DFT results

Q: What does PBEsol + Landauer transport give for Zn substituting for Ni at the Σ9 (221)[1-10] symmetric tilt grain boundary in CsCl-type NiAl (1.35 solute atoms per nm²) (remark: the same calculation in r2SCAN missed its lab check on pure metals' clean boundaries; a lower structure may exist; may not be converged)?
A: The impurity-induced excess boundary resistance (resistance × area) is -0.060 fΩ m², the RA is 1.00 fΩ m², the average probability of electron reflection is 51.6 % and the area-normalised Landauer conductance, G/A is 0.5147 ×10¹⁵ S/m².

Task: estimate the LDA + Landauer transport result for cobalt substituting for Al at the Σ11 (113)[1-10] symmetric tilt grain boundary in L1₂ Al3Sc (number of solute atoms per unit GB area = 0.9 nm⁻²) (remark: the same calculation in r2SCAN missed its lab check on pure metals' clean boundaries; the solute hardly binds there; the solute's site lies off the boundary plane; what a magnetic solute adds depends strongly on the functional; the functionals differ on the solute's moment; may not be converged; its magnetic state is unsure).
Answer: impurity-induced excess boundary resistance (resistance × area) 0.12 fΩ m², RA 1.83 fΩ m², average probability of electron reflection 51.2 % and area-normalised Landauer conductance, G/A 0.2796 ×10¹⁵ S/m²

Q: What does PBEsol + Landauer transport give for Cu at the Σ9 (221)[1-10] symmetric tilt grain boundary in fcc Ir (substituting for Ir, 4.51 solute atoms per nm²) (remark: the same calculation in r2SCAN missed its lab check on pure metals' clean boundaries; may not be converged)?
A: The impurity-induced excess boundary resistance (resistance × area) is 0.108 fΩ m², the RA is 0.718 fΩ m², the average probability of electron reflection is 58.7 % and the area-normalised Landauer conductance, G/A is 0.8170 ×10¹⁵ S/m².

Task: estimate the PBEsol + Landauer transport result for Al at the Σ5 (210)[001] symmetric tilt grain boundary in bcc W (on W sites, solute coverage 1.11 atoms/nm²) (remark: the same calculation in r2SCAN missed its lab check on pure metals' clean boundaries; may not be converged).
Answer: impurity-induced excess boundary resistance (resistance × area) 0.11 fΩ m², RA 1.45 fΩ m², average probability of electron reflection 57.5 % and area-normalised Landauer conductance, G/A 0.3975 ×10¹⁵ S/m²